Computed values

crystal & space group & system & functional & remark & result \\
\hline
CuAgCl2 & P4/mmm & - & mBJ & - & theoretical smallest direct gap 1.732 eV \\
AlBN2 & R3m, no. 160 & -1% biaxial strain in the (0001) plane & DFT (LDA) & - & volume 8 Å³ per atom \\
Ag11CuSn4 & Pmm2 & +2.4% biaxial strain in the (001) plane & DFT (PBE) & doubtful: the k-mesh, or the interpolation on it, may be too coarse & density of states within about 0.4 eV of the Fermi level 0.259 states/eV per atom \\
ordered Hg0.5Zn0.5Te & R3m, no. 160 & - & PBE+D3(BJ)+U & - & volume 31 Å³ per atom \\
VGe2Bi & R3m & - & rev-vdW-DF2 & - & lattice constant a 3.545 Å; lattice constant c 23.85 Å; density 7.777 g/cm³; mean distance to the nearest neighbour 2.634 Å \\
WMoSe3Te & - & sheet, +0.75% uniaxial strain along a shortest lattice vector & DFT (PBEsol) & doubtful & ionization potential 5.3 eV \\
Ti2NF2Cl & Pmmm, no. 47 & - & SevenNet-0 (machine-learned potential) & - & volume 14 Å³ per atom \\
half-Heusler LiMgP & F-43m & - & r2SCAN+rVV10 & - & theoretical smallest direct gap 3.136 eV \\